DFT results

NbLi7O6 (space group R3)
functional: HSE
computed E_g^dir: 5.61 eV

HfPbO3 (space group R3c)
functional: r2SCAN+rVV10
ρ_calc: 10.28 g/cm3
ΔE vs. competing phases: 11 meV atom⁻¹
cohesion energy: 6.48 eV per atom

KNaB2S4 (space group C2)
functional: r2SCAN+rVV10
ρ_calc: 2.17 g/cm3
ΔE vs. competing phases: 82 meV atom⁻¹
cohesion energy: 4.25 eV per atom

Cr2TiH6 (space group I4/mmm)
functional: r²SCAN
formation enthalpy: -0.19 eV per atom

SnRbF3 (space group R3m)
functional: HSE06+D3
computed E_g: 4.49 eV

MnLa2C6Sb (space group R3m)
functional: r2SCAN+rVV10
V/N: 15.3 Å^3/atom

ZrHfBr4 (space group P-6m2)
functional: r2SCAN+rVV10
total magnetic moment per atom: 0.00 μB/atom

CuLi2N (space group Cmcm)
functional: HSE
formation enthalpy: -0.29 eV per atom

FeCoBaNaO4 (space group Pc)
functional: r²SCAN
total magnetic moment per atom: 0.00 μB/atom

Co4ZrLi (space group F-43m)
functional: GGA-PBE
V/N: 13.0 Å^3/atom

Mg7Ni3O9 (space group P2/m)
functional: r²SCAN
V/N: 9.4 Å^3/atom

MnVAs (space group F-43m)
functional: r²SCAN
ρ_calc: 6.41 g/cm3
cohesion energy: 3.92 eV per atom
DOS at E_F: 0.384 per eV per atom

Fe4ThAs12 (space group Im-3)
functional: r²SCAN
compression modulus: 133 GPa

Cs4MgBi2 (space group R-3m)
functional: r2SCAN+rVV10
total magnetic moment per atom: 0.00 μB/atom

LiP (space group Pna21)
functional: r²SCAN
formation enthalpy: -0.54 eV per atom

ThScTlF8 (space group Amm2)
functional: r2SCAN+rVV10
total magnetic moment per atom: 0.00 μB/atom